Calculated properties

| crystal | symmetry | method | surface V_O formation energy [eV] |
|---|---|---|---|
| YWO4 | Cmmm | r2SCAN+U | 4.62 |